Formula  Symmetry  Theory  Result  measured
FeGa2MnNi4  R-3m, #166  r2SCAN meta-GGA  formation enthalpy -0.31 eV per atom  -
(C4H8O4)Cl2  P-1, #2  r2SCAN+D4  formation enthalpy -0.72 eV per atom  -
CdGdTl  P6_3mc, #186  r2SCAN meta-GGA  volumetric mass density 10.15 g/cm3; decomposition energy ΔEd (compound minus competing phases) -27 meV/atom; cohesion energy 2.80 eV per atom; DOS(EF) 0.14 per eV per atom  -
Na2SrSnI6  P21/m  r2SCAN meta-GGA  theoretical Eg^dir 2.62 eV  -
ordered Cs0.5Rb0.5InF3  I-4, #82  r2SCAN meta-GGA  atomic volume 20.1 Å^3/atom  -
Mn2Zn4As2Te3  I-4m2  r2SCAN meta-GGA  formation enthalpy -0.46 eV per atom  -
FeNiSi  Pnma, #62  DFT (PBE)  volumetric mass density 6.95 g/cm3; cohesion energy 5.16 eV per atom; DOS(EF) 0.69 per eV per atom  -
Ir2AsPS2  P21  HSE06 hybrid DFT  theoretical Eg^dir 3.00 eV  -
ordered LiBr0.5Cl1.5  R-3m, #166  HSE06 hybrid DFT  theoretical Eg^dir 2.96 eV  -
Si3Sr5  I4/mcm, #140  r2SCAN meta-GGA  theoretical electronic band gap 0.00 eV  -
Ge4Pt4U3  Immm, #71  r2SCAN meta-GGA  atomic volume 19.1 Å^3/atom  -
Ba3N3Nb  P6_3/m, #176  r2SCAN meta-GGA  formation enthalpy -0.93 eV per atom  -
TiNi2Be  Fm-3m  r2SCAN meta-GGA  net spin moment 0.00 μB/atom  -
IrMoTi8  P4/n, #85  r2SCAN meta-GGA  atomic volume 16.4 Å^3/atom  -
MnAlI5  C2/c  r2SCAN+U+rVV10  volumetric mass density 4.24 g/cm3; decomposition energy ΔEd (compound minus competing phases) 50 meV/atom  -
tetragonal spinel zinc manganite  -  r2SCAN+U+rVV10  maximum magnetic moment on an individual atom 3.32 μ_B; magnetization 0.00 T; energy of the lowest non-ferromagnetic order relative to the ferromagnetic state -46 meV per magnetic atom  -
MnF3 (manganese(III) fluoride)  I4/mcm, #140  r2SCAN+U  formation enthalpy -2.75 eV per atom  MnF3 (C2/c): formation enthalpy -256 kcal/mol (298 K, mass spectrometry and calorimetry)
La2Y4NiAl2  Immm  r2SCAN meta-GGA  net spin moment 0.00 μB/atom  -
Cl6KNi2Tl  Fm-3m, #225  r2SCAN+rVV10  atomic volume 21.8 Å^3/atom  -
ScHfTe2  P63/mmc  r2SCAN meta-GGA  shear modulus μ 57 GPa; tensile modulus 140 GPa  -
TiV2Si6  C222  r2SCAN meta-GGA  net spin moment 0.00 μB/atom  -
AlH3  R-3c  r2SCAN meta-GGA  volumetric mass density 1.49 g/cm3; decomposition energy ΔEd (compound minus competing phases) -50 meV/atom; cohesion energy 2.72 eV per atom  density 1.42 g/cm³, cohesive energy 2.67 eV per atom
ThCr2Si2-type Co2RbSe2  -  r2SCAN meta-GGA  formation enthalpy -0.60 eV per atom  -
FeMn2O3  Immm, #71  r2SCAN+U  formation enthalpy -1.78 eV per atom  -